Calculated properties

trigonal Ti$_3$S$_5$Te (P3m1, #156)
functional: GFN1-xTB (tight binding)
electronic DOS in a window of about ±0.4 eV centered on the Fermi energy: 1.674 states/eV per atom

tetragonal AgCdHgAlTe$_4$ (I-4, #82)
functional: PET-MAD-S 1.6+D3(BJ) (machine-learned potential)
polycrystalline shear wave velocity: 1.482 km/s
Debye temperature from elastic constants: 155.9 K

wurtzite-stannite Cu$_2$HgSiS$_4$, point defect In$_{\mathrm{Hg}}$, 1 in 4
functional: SCAN
remark: doubtful: it includes the strain energy of another functional's geometry
substitution energy E$_{sub}$: 0.0 eV

monoclinic In$_7$As$_5$Sb$_2$ (Cm, #8), neutral point defect V$_{\mathrm{Sb}}$ (site 1 of 2), 42-atom cell, from the pure elements
functional: r²SCAN
remark: doubtful
ΔE$_f$: 1.9 eV

monoclinic Ge$_5$S$_2$Se$_2$Te (Cm, #8), neutral point defect Te$_{\mathrm{Se}}$ (site 2 of 2), 30-atom cell, from the pure elements
functional: HSE
remark: doubtful: it includes the strain energy of another functional's geometry
ΔE$_f$: 0.5 eV

monoclinic Sr$_2$PdGe$_2$ (strontium palladium germanide) (C2/m, #12)
functional: SevenNet-l3i5 (machine-learned potential)
remark: without LO-TO splitting
highest phonon wavenumber at q = 0 (without LO–TO splitting): 222 1/cm

cubic IrCo$_7$ intermetallic (Fm-3m, #225)
functional: HSE
electronic DOS in a window of about ±0.4 eV centered on the Fermi energy: 0.244 states/eV per atom
electron spin polarization in an energy window around E$_F$: -37.59 %
highest spin magnetic moment among all atomic sites: 2.121 Bohr magnetons

tetragonal SrMgAu$_5$ intermetallic (I-4m2, #119), (100) surface, 3.6 Å film
functional: r²SCAN
remark: doubtful
electronic DOS in a window of about ±0.2 eV centered on the Fermi energy: 0.361 states/eV per atom